orthorhombic barium zirconium tin oxide (Ba<sub>3</sub>ZrSn<sub>2</sub>O<sub>9</sub>) in Cmmm; SCAN (remark: doubtful: it includes the strain energy of another functional's geometry); E<sub>f</sub>: -2.90 eV/atom
rhombohedral intermetallic Li<sub>4</sub>CaMgSn<sub>2</sub> in R-3m; DFT-PBE; E<sub>f</sub>: -0.41 eV/atom
SrAl2Si2 in P-3m1; optB86b-vdW; E<sub>f</sub>: -0.34 eV/atom
trigonal Cd<sub>4</sub>Be<sub>2</sub>Se<sub>3</sub>Te<sub>3</sub> in P3m1; DFT (LDA); E<sub>f</sub>: -0.28 eV/atom
CrTaO4 in I41md; PBE+U; E<sub>f</sub>: -2.95 eV/atom
trigonal NbTaS<sub>2</sub>Te<sub>2</sub> in P3m1; optB88-vdW; E<sub>f</sub>: -0.81 eV/atom
tetragonal intermetallic NiMgZn<sub>2</sub> in P4/mmm; DFT (LDA) (remark: doubtful: it includes the strain energy of another functional's geometry); E<sub>f</sub>: -0.13 eV/atom
W2PtNi in Pmmm; PET-OMat-S (machine-learned potential); E<sub>f</sub>: -0.06 eV/atom